DFT results

1. Al2SbAs (P-4m2), Ta on Al's site, an ordered alloy: r2SCAN+rVV10 with HSE06 band edges (remark: such peaks were too low in GaN) peak emission energy E_em for hole capture at charge 0 (if radiative) 0.54 eV
2. 2H-MoSe2 (P63/mmc), erbium-on-molybdenum substitution: r2SCAN+rVV10 with HSE06 band edges (remark: the carriers may be the host's own; such peaks were too low in GaN; this method missed its lab check on levels) peak photon energy emitted if electron capture by the 0 charge state is radiative 1.03 eV
3. zinc-blende ZnS (F-43m), iridium-on-zinc substitution: r2SCAN with HSE06 band edges (remark: such peaks were too low in GaN) peak photon energy emitted if electron capture by the +1 charge state is radiative 2.01 eV
4. rhombohedral Pb2ZrTiO6 (R3m), manganese-on-titanium substitution: r2SCAN with HSE06 band edges (remark: a charge may not be stable; such peaks were too low in GaN; this method missed its lab check on levels) peak emission energy E_em for hole capture at charge -1 (if radiative) 1.13 eV
5. ZrSiO4 (I41/amd), Pd on Zr's site: r2SCAN with HSE06 band edges (remark: such peaks were too low in GaN) peak photon energy emitted if electron capture by the -1 charge state is radiative 2.23 eV
6. orthorhombic Si2CN4 (Aea2), platinum interstitial: r2SCAN with HSE06 band edges (remark: a lower state may be missing; such peaks were too low in GaN) peak emission energy E_em for hole capture at charge -2 (if radiative) 2.77 eV
7. zircon-type HfSiO4, magnesium-on-silicon substitution: r2SCAN with HSE06 band edges + a polaron self-interaction correction (remark: such peaks were too low in GaN) peak photon energy emitted if electron capture by the -1 charge state is radiative 4.00 eV
8. monoclinic Al7BN8 (Cm), palladium interstitial, ordered phase of the alloy: r2SCAN with HSE06 band edges (remark: a lower state may be missing; such peaks were too low in GaN) peak photon energy emitted if electron capture by the +1 charge state is radiative 2.68 eV
9. rutile GeO2, gadolinium-on-germanium substitution: r2SCAN with HSE06 band edges + a polaron self-interaction correction (remark: such peaks were too low in GaN; this method missed its lab check on levels) peak photon energy emitted if electron capture by the 0 charge state is radiative 1.81 eV
10. A-La2O3, cobalt-on-lanthanum substitution: r2SCAN with HSE06 band edges (remark: such peaks were too low in GaN; this method missed its lab check on levels) peak photon energy emitted if electron capture by the 0 charge state is radiative 1.82 eV
11. wurtzite CdS (P63mc), Bi on S's site: r2SCAN+rVV10 with HSE06 band edges (remark: such peaks were too low in GaN; this method missed its lab check on levels) peak emission energy E_em for hole capture at charge -1 (if radiative) 1.12 eV
12. CdTe, tin-on-cadmium substitution: r2SCAN+rVV10 with HSE06 band edges (remark: such peaks were too low in GaN) peak emission energy E_em for hole capture at charge 0 (if radiative) 0.70 eV
13. tetragonal InAlP2 (P-4m2), palladium interstitial: r2SCAN with HSE06 band edges (remark: a lower state may be missing; such peaks were too low in GaN) peak photon energy emitted if electron capture by the +1 charge state is radiative 1.72 eV
14. Mg3CdTe4 (P-43m), Ru on Cd's site, an ordered alloy: r2SCAN+rVV10 with HSE06 band edges (remark: such peaks were too low in GaN) peak emission energy E_em for hole capture at charge -1 (if radiative) 1.68 eV
15. monoclinic As2Se3 (P21/c), Sr on As's site, on the 4e site with 3 Se neighbours at a mean 2.42 Å: r2SCAN+rVV10 with HSE06 band edges (remark: such peaks were too low in GaN; this method missed its lab check on levels) peak photon energy emitted if electron capture by the 0 charge state is radiative 0.70 eV
16. orthorhombic Sb2Se3, bismuth-on-selenium substitution, 4c Wyckoff site, 3 Sb neighbors, mean distance 2.87 Å: r2SCAN+rVV10 with HSE06 band edges (remark: a lower state may be missing; such peaks were too low in GaN; this method missed its lab check on levels) peak emission energy E_em for hole capture at charge -1 (if radiative) 0.45 eV
17. monoclinic ScAl7N8 (Cm), cerium-on-aluminum substitution, ordered-alloy cell, site 2a, N coordination number 4, mean interatomic distance to these N atoms 1.91 Å: r2SCAN with HSE06 band edges (remark: such peaks were too low in GaN; not checked against measurements) peak emission energy E_em for hole capture at charge 0 (if radiative) 2.23 eV
18. tetragonal HfO2, lithium-on-hafnium substitution: r2SCAN with HSE06 band edges (remark: not converged with the cell's size; such peaks were too low in GaN) peak photon energy emitted if electron capture by the +2 charge state is radiative 3.10 eV
19. orthorhombic MgZnO2 (Pmc21), palladium-on-magnesium substitution, ordered phase of the alloy: r2SCAN with HSE06 band edges (remark: such peaks were too low in GaN) peak photon energy emitted if electron capture by the +1 charge state is radiative 1.23 eV
20. ceria (CeO2), palladium interstitial: r2SCAN with HSE06 band edges (remark: a lower state may be missing; such peaks were too low in GaN) peak emission energy E_em for hole capture at charge +1 (if radiative) 1.30 eV
21. tetragonal BaTiO3 (P4mm), palladium interstitial: r2SCAN with HSE06 band edges + a polaron self-interaction correction (remark: the perfect host is probably unstable at 0 K; a lower state may be missing; such peaks were too low in GaN) peak emission energy E_em for hole capture at charge +1 (if radiative) 1.69 eV
22. cubic Zn4SeS3 (P-43m), chromium interstitial, ordered phase of the alloy: r2SCAN with HSE06 band edges (remark: a lower state may be missing; such peaks were too low in GaN) peak photon energy emitted if electron capture by the +2 charge state is radiative 1.51 eV
23. rhombohedral LaAlO3 (R-3c), iron-on-aluminum substitution: r2SCAN with HSE06 band edges (remark: such peaks were too low in GaN; this method missed its lab check on levels) peak emission energy E_em for hole capture at charge -1 (if radiative) 2.95 eV
24. Ga7AlAs8 (F-43m), Cr on Al's site, an ordered alloy: r2SCAN with HSE06 band edges (remark: such peaks were too low in GaN; this method missed its lab check on levels) peak emission energy E_em for hole capture at charge -1 (if radiative) 0.78 eV